Calculated properties

formula, space group, method, remark, result
NiMnF8, C2/m, r²SCAN+rVV10, the magnetic order is undecided, net magnetization 0.10 μB/atom
W4GaB4, Immm, PBEsol, -, formation enthalpy -0.28 eV/atom